Calculated properties

1. orthorhombic Hf<sub>3</sub>Pd<sub>3</sub>Cu<sub>2</sub>AuIn<sub>3</sub> (Imm2): r2SCAN density ρ 12.16 g cm⁻³, average nearest-neighbor distance 2.781 angstrom, a-axis lattice constant 4.602 angstrom, b 13.80 angstrom, length of lattice vector c 6.552 angstrom, average bond length from Cu to its 8 closest atoms 2.804 angstrom
2. cubic Ca<sub>2</sub>AgSi (Fm-3m): r2SCAN density ρ 3.777 g cm⁻³, average nearest-neighbor distance 3.136 angstrom, a-axis lattice constant 7.243 angstrom, average Ca-site bond length (8 nearest neighbors) 3.136 angstrom